Calculated properties

At the PBE0-D3(BJ)/SMD//B3LYP-D4 level, the Si-N cleavage reaction in the SiN_x wet etch by aqueous H3PO4 (model cluster Si(NH2)2(OH)-NHSiH3) (3 further explicit waters, etchant at 1 mol/L, associative path) (remark: this method missed its lab check) shows a ΔG(TS2, 2 H transfers) vs. separated reactants at 25 °C of -39.2 kJ/mol, a Gibbs free energy change from the separated reactants to the second intermediate, an adduct, at 25 °C of -63.7 kJ/mol and a Gibbs free energy of TS3 (Si-O bond formation) relative to the separated reactants at 25 °C of -19.8 kJ/mol.

At the detailed balance with unit sticking on optB88-vdW//rev-vdW-DF2 level, Ni(PF3)4* on the Ni-terminated δ-Ni2Si(100) surface (axes b < a < c) (remark: the same calculation in rev-vdW-DF2 missed its lab check on binding energies; some starts fell apart, so it may be short-lived) shows a log10 of the desorption rate constant in s⁻¹ at 200 °C of 9.4, a log10 of the desorption rate constant in s⁻¹ at 300 °C of 10.7 and a log10 of the desorption rate constant in s⁻¹ at 400 °C of 11.6.

According to HISS, a vacancy of Se in 2H-WSe2 in P63/mmc (net spin 0 μB at charge 0 and 1 μB at charge -1) (remark: this method missed its lab check) has an acceptor ionization energy (0/-) of 1.07 eV and a (0/-) acceptor level below the conduction band of 0.47 eV.

At the rev-vdW-DF2 level, the bimolecular surface reaction of Al(CH3)3 and MoCl5 adsorbates to Al(CH3)3Cl and MoCl4 adsorbates on the (111) face of molybdenum (remark: this method puts whole depositions too far uphill) shows a reaction energy for separately adsorbed reactants and products of 0.96 eV.